* an O vacancy with added H near the interface of amorphous La2O3 on amorphous SiO2, 0.3 Å into the amorphous SiO2 from interface 1: r2SCAN (remark: one site in one model; the passivant doesn't stay bonded at the defect; includes a wider rearrangement of the stack; an unsure charge correction; its depth differs with its charge; the same calculation in HSE06 missed its lab check) defect level (+3/+1) above E_V of a-La₂O₃ 0.89 eV
* wurtzite GaN in P63mc, Mg on Ga's site next to a vacancy of Ga, net spin 1 μB at charge +1 and 0 μB at charge 0: HISS (remark: such values missed their lab check) vertical photoluminescence energy for electron capture at charge +1 1.79 eV, E_opt (vertical), electron photoionization to the conduction band from charge 0 3.28 eV, vertical transition energy for radiative hole capture, initial charge state 0 0.78 eV, E_abs for hole photoemission to the valence band from q = +1 (vertical) 2.27 eV
* amorphous phase of In-Ga-Zn-O with 2:1:3 cation stoichiometry, O atom (bonded to 1 In and 2 Ga at 1.83 to 2.20 Å), quenched, defect-free, sample ID 3: r2SCAN with semicore states (remark: such values missed their lab check; a learned potential made the glass) ¹⁷O quadrupolar coupling constant C_Q 3.69 MHz
* c-silicon, pair made of a substitutional Zn impurity and a F interstitial (Zn_Si–Fᵢ), total spin moment of 2 μB in the +1 charge state and 1 μB in the 0 charge state: HISS (remark: the spin is unsure; from an extrapolated curve; such barriers missed their lab check, and real ones can be far lower) E_b,n (classical, CC diagram, q = +1 before capture) 2.35 eV, ΔE_b for e⁻ capture (Marcus), initial charge state +1 1.29 eV, E_b,p (classical, CC diagram, q = 0 before capture) 0.01 eV, non-radiative hole-capture barrier by Marcus theory, starting from charge state 0 0.01 eV
* wurtzite aluminum nitride in P6₃mc, pair made of Al-site Ga and Al-site Mg (Ga_Al–Mg_Al), charge 0, spin 1/2, about Cs symmetry, nucleus: N with 3 Al at 1.88 to 1.89 Å and 1 Ga at 1.95 Å, 2.99 Å from the atom with the most spin: r2SCAN on HSE06 geometries ¹⁴N quadrupole coupling constant e²qQ/h 1.46 MHz, integrated spin magnetization in the atom's Voronoi volume 0.071 electrons
* bare θ-TaN(0001), ending in Ta, C atom (in C2H5; bonded to 3 H and C, and to Ta of the surface) of reacted EtSH (split into C2H5 (on Ta), S (on Ta) and H (on Ta)), surface coverage 1.12 nm⁻²: r2SCAN+rVV10 (remark: the surface is metastable, as it has a lower form; other products may be lower) minimum C–H bond length 1.09 Å, longest C-H bond distance 1.14 Å, C-C bond distance 1.53 Å, C(adsorbate)-Ta(surface) bond distance 2.67 Å, z − z(top heavy atom of the adsorbate-free surface) 2.6 Å
* gas-phase abstraction Sc(acac)3 + H → Sc(CH3C(O)CHC(CH2)O)(acac)2 + H2, acac: acetylacetonate: ωB97X-D3(BJ) Sc Hirshfeld charge (first product) 0.53 e, length of the new H-H bond in the second product 0.76 Å, Mayer bond order (MBO) of the H–H bond formed in the second product 1.00
* WC in P-6m2, Pt on W's site: r2SCAN Pt Bader charge 0.04 e, Pt magnetic moment 0 Bohr magnetons, trace of the relaxation volume tensor 0.8 Å³, d_min(Pt-C) 2.28 Å, d_min(Pt-W) 2.83 Å
* 4H-silicon carbide in P6₃mc, Si-site Ca (Ca_Si), 4H polytype, charge -1, spin 1/2, on the quasi-cubic site of Si, about Cs symmetry, nucleus: C with 4 Si at 1.87 to 1.90 Å, 2.73 Å from the atom with the most spin, mean of 2 alike: PBEsol on HSE06 geometries carbon-13 contact hyperfine coupling 9.79 MHz, ¹³C anisotropic hyperfine parameter b (A∥ = a + 2b) 6.12 MHz, integrated spin magnetization in the atom's Voronoi volume 0.055 electrons
* a shorted capacitor of polar (Pca21) Hf0.5Zr0.5O2 (001) between O-ended IrO2(100) electrodes, 8 cation planes thick, ordered alloy, rutile IrO2 strained to fit the film, abrupt single-domain model, polarization counted from cubic fluorite, with 1/2 O added and 1/2 H added for each outermost cation at its top interface, polarized away from the top interface, planes counted from the interface that the polarization points away from: r2SCAN+rVV10 (remark: not checked against measurements) DOS(E_F) of cation plane 1 0.036 per eV per cation, DOS(E_F) of cation plane 2 0.0026 per eV per cation, DOS(E_F) of cation plane 3 0.00022 per eV per cation, DOS(E_F) of cation plane 4 2.1e-05 per eV per cation, DOS(E_F) of cation plane 5 1.6e-05 per eV per cation, DOS(E_F) of cation plane 6 0.00016 per eV per cation
* Na substituting for Mo in amorphous MoN, unweighted average over sites: r2SCAN (remark: not checked against measurements; a learned potential made the glass; some hops end in hardly any well; only 1 site gave a value; sites were chosen for an easy hop of the host's atom) ΔE_a vs Mo self-diffusion, vacancy hop (barrier difference − binding) -1.93 eV
* interstitial H in non-crystalline Sn-Zn oxide of metal ratio Sn:Zn = 2:1, avg. over sites: DD-PBE0 + transition-state theory with r2SCAN prefactors (remark: a learned potential made the glass; not checked against measurements) log10(k/s⁻¹) for the lowest-barrier proton transfer between O atoms at 100 °C, q = +1 5.6, log10(k/s⁻¹) for the lowest-barrier proton transfer between O atoms at 250 °C, q = +1 7.7, log10(k/s⁻¹) for the lowest-barrier proton transfer between O atoms at 400 °C, q = +1 8.9